compound & symmetry & case & method & remark & result & experiment \\
\hline
Ni2Ge & P63/mmc & Cr substituting for Ge, 16.7% Cr & HSEsol & - & spin polarisation in the vicinity of the Fermi level 0.89 %; largest single-site spin moment (m$_{max}$) 3.291 μB & - \\
MgVGaO4 & Imma & neutral O vacancy (next to 1 Ga, 1 Mg and 2 V), 28-atom cell & r²SCAN & - & spin polarisation in the vicinity of the Fermi level 99.95 %; total magnetic moment per cell 8 μB; largest single-site spin moment (m$_{max}$) 1.610 μB & - \\
perovskite LaNiO$_3$ & R$\bar{3}$c, #167 & substitutional Rh on the Ni site, doped with 12.5% rhodium & r²SCAN & doubtful & spin polarisation in the vicinity of the Fermi level 63.68 %; total magnetic moment per cell 7.001 μB & - \\
Sr$_5$Ir$_3$O$_{12}$ (strontium iridium oxide) & P$\bar{6}$2m, #189 & substitutional Mo on the Ir site, substituted fraction x = 1/6 & r²SCAN+D3(BJ) & - & spin polarisation in the vicinity of the Fermi level -10.13 %; total magnetic moment per cell 1.188 μB; largest single-site spin moment (m$_{max}$) 0.848 μB & - \\
V$_2$CoNi$_2$Si$_4$ (vanadium cobalt nickel silicide) & P3m1, #156 & neutral Ni vacancy (next to 7 Si and 1 V), 36 atoms/cell & r²SCAN & doubtful: the cells may be in different spin or electronic states, so their differences needn't come from the stated change & spin polarisation in the vicinity of the Fermi level 27.95 %; total magnetic moment per cell 7.329 μB; largest single-site spin moment (m$_{max}$) 1.666 μB & - \\
intermetallic MgCe & Pm$\bar{3}$m, #221 & - & HISS & doubtful & spin polarisation in the vicinity of the Fermi level 74.40 %; largest single-site spin moment (m$_{max}$) 0.400 μB & ordered moment 1.85 μB (CsCl type, for Ce, 4.2 K) \\
HfCrN (hafnium chromium nitride) & P4/nmm, #129 & substitutional Fe on the Cr site, substituted fraction x = 1/8 & r²SCAN & doubtful & spin polarisation in the vicinity of the Fermi level -3.96 %; largest single-site spin moment (m$_{max}$) 2.375 μB & - \\
(110)-oriented intermetallic MnRh$_2$Ga surface & Fm$\bar{3}$m, #225 & d$_{slab}$ = 4.2 Å & HSE & - & spin polarisation in the vicinity of the Fermi level -28.37 %; largest single-site spin moment (m$_{max}$) 4.389 μB & - \\
BaFeO$_3$ (barium iron oxide) & Pm$\bar{3}$m, #221 & substitutional Co on the Fe site, doped with 12.5% cobalt & GGA-PBEsol & doubtful & spin polarisation in the vicinity of the Fermi level -23.37 % & - \\
intermetallic Ni$_2$Cu$_4$Al & R3m, #160 & - & GGA-PBEsol & doubtful & spin polarisation in the vicinity of the Fermi level -17.70 % & - \\
(110)-oriented intermetallic Fe$_4$ZnGa surface & C2/m, #12 & d$_{slab}$ = 14.0 Å & GGA-PBEsol & doubtful & spin polarisation in the vicinity of the Fermi level -21.41 % & - \\
intermetallic DyAgPb & P6$_3$mc, #186 & - & GGA-PBEsol & - & spin polarisation in the vicinity of the Fermi level -89.61 %; largest single-site spin moment (m$_{max}$) 4.676 μB & - \\
europium orthochromite (EuCrO$_3$) & - & (001) surface, d$_{slab}$ = 8.0 Å & GGA-PBEsol & not the ground state & spin polarisation in the vicinity of the Fermi level 100 %; largest single-site spin moment (m$_{max}$) 6.379 μB & - \\
intermetallic UCu$_5$ & F$\bar{4}$3m, #216 & neutral U vacancy, 24 atoms/cell & GGA-PBEsol & - & spin polarisation in the vicinity of the Fermi level 53.47 % & - \\
intermetallic Mn$_3$Fe$_4$ & R3m, #160 & substitutional Ru on the Fe site (site 1 of 4), doped with 25% ruthenium & GGA-PBEsol & not the ground state; doubtful & spin polarisation in the vicinity of the Fermi level 1.47 %; total magnetic moment per cell 1.283 μB; largest single-site spin moment (m$_{max}$) 1.015 μB & - \\
Fe$_2$GaSi (iron gallium silicide) & P4/mmm, #123 & - & GGA-PBEsol & doubtful & spin polarisation in the vicinity of the Fermi level -9.40 % & - \\
(110)-oriented intermetallic ScIrCoIn surface & F$\bar{4}$3m, #216 & d$_{slab}$ = 4.4 Å & GGA-PBEsol & - & spin polarisation in the vicinity of the Fermi level -48.62 %; largest single-site spin moment (m$_{max}$) 0.765 μB & - \\
(100)-oriented intermetallic MnAu$_3$ surface & I4/mmm, #139 & d$_{slab}$ = 8.0 Å & GGA-PBEsol & - & spin polarisation in the vicinity of the Fermi level -29.45 %; largest single-site spin moment (m$_{max}$) 4.240 μB & - \\
ZrCoNiSn & F-43m & Fe substituting for Co, 1 in 8 & r²SCAN+rVV10 & - & spin polarisation in the vicinity of the Fermi level -52.70 %; total magnetic moment per cell 14.5 μB; largest single-site spin moment (m$_{max}$) 1.986 μB & - \\
cobalt distannide (CoSn$_2$) & I4/mcm, #140 & substitutional Cr on the Co site, substituted fraction x = 1/8 & r²SCAN & doubtful & spin polarisation in the vicinity of the Fermi level -4.59 %; total magnetic moment per cell 2.572 μB; largest single-site spin moment (m$_{max}$) 3.231 μB & - \\
(100)-oriented intermetallic NiCu surface & Pnma, #62 & d$_{slab}$ = 10.5 Å & r²SCAN & doubtful & spin polarisation in the vicinity of the Fermi level -61.99 % & - \\
intermetallic FeNi$_7$ & I4/mmm, #139 & - & r²SCAN & doubtful: the average over energy may be far from the value at the Fermi level itself, and can even change the other way & spin polarisation in the vicinity of the Fermi level -68.90 % & - \\
FeNi$_2$O$_4$ (iron nickel oxide) & Fd$\bar{3}$m, #227 & substitutional Mg on the Ni site, doped with 25% magnesium & r²SCAN & - & spin polarisation in the vicinity of the Fermi level 98.18 % & - \\
intermetallic PtPd$_9$Zn$_2$ & P4/mmm, #123 & substitutional Ni on the Pd site (site 1 of 4), substituted fraction x = 1/36 & GGA-PBEsol & doubtful & spin polarisation in the vicinity of the Fermi level -4.12 %; total magnetic moment per cell 1.637 μB & - \\